Crystal; Case; Method; Remark; C_Q(⁷¹Ga) [MHz]
low-density non-crystalline InGaZnO₄ (mass density 5.53 g/cm³); "Ga atom (bonded to 4 O; 3.30 Å from the defect) at an O vacancy (charge +2; the missing O was bonded to 2 In, 1 Ga and 1 Zn; nearest metals Zn at 2.2 Å, In at 2.5 Å, In at 2.6 Å, Ga at 3.0 Å and Ga at 3.3 Å)"; LAK on r²SCAN geometries; "such values missed their lab check; a learned potential made the glass; includes a lasting rearrangement of the glass"; -29.6